DFT (r2SCAN) gives CePt<sub>8</sub> (R-3m, rhombohedral) a formation energy of -0.42 eV/atom.

DFT (r2SCAN) gives La2UO6 (Fddd) a formation energy of -3.66 eV/atom.